Simulation summary

* pristine W(110), reaction Hf(NMe2)4 → C8H23HfN4* + H* (by C-H scission; Hf(NMe2)4 = tetrakis(dimethylamido)hafnium) at a full inhibitor layer of trimethylamine (bound by NMe3 → C3H8N* + ½ H2; 3.4 per nm²), simulation cell cross-section 1.48 nm²: optB88-vdW//r²SCAN+rVV10 (remark: not checked against measurements; an unconfirmed saddle; the inhibitors move aside, over an unknown barrier) transition-state energy relative to the separated reactants 0.26 eV, activation barrier relative to the adsorbed state 1.12 eV, ΔETS, inhibited minus uninhibited surface, each at its best site 3.19 eV
* a-SiO₂ with an OH site density of 4.1 sites/nm², reaction O-H* + Ru(tmm)(CO)3 → O-Ru(CO)3(tmm·H)* (Ru(tmm)(CO)3 = tricarbonyl(trimethylenemethane)ruthenium) at a full inhibitor layer of methanesulfonic acid (bound by MeSO3H + OH* → CH3SO3* + H2O; 3.4 per nm²), less one molecule per cell,, simulation cell cross-section 1.45 nm²: r²SCAN+rVV10 (remark: not checked against measurements; from a constrained structure, not a true saddle; one patch of a glass that a learned potential made; the slab has a lower form) transition-state energy relative to the separated reactants 0.60 eV, activation barrier relative to the adsorbed state 1.44 eV, ΔETS, inhibited minus uninhibited surface, each at its best site 0.44 eV
* amorphous Al2O3 with 7.2 OH per nm², reaction MoF6 → MoF5* + F* at a full inhibitor layer of butylphosphonic acid (bound by BuPO3H2 + OH* → PC4H10O3* + H2O; 5.4 per nm²), less one molecule per cell,, 1.11 nm² cell: HSE06-D3(BJ)//r²SCAN+rVV10 (remark: not checked against measurements; a higher saddle may lie on the way; an unconfirmed saddle; one patch of a glass that a learned potential made; the reference layer relaxed to a lower form; the slab has a lower form) transition-state energy relative to the separated reactants 0.44 eV, activation barrier relative to the adsorbed state 1.34 eV, ΔETS, inhibited minus uninhibited surface, each at its best site 2.31 eV
* amorphous Si3N4 with 4.3 NH2 and 4.3 NH per nm², reaction [C4H7O2]* + MoCl5 → Cl* + [C4H7O2]MoCl4 at a full inhibitor layer of butanoic acid (bound by nPrCOOH + NH2* → C4H7O2* + NH3; 4.3 per nm²), less one molecule per cell,, 1.16 nm² cell: r²SCAN+rVV10 (remark: not checked against measurements; an unconfirmed saddle; its edge-sharing tetrahedra may be unusually reactive; one patch of a glass that a learned potential made; the slab has a lower form) transition-state energy relative to the separated reactants 1.14 eV, activation barrier relative to the adsorbed state 2.15 eV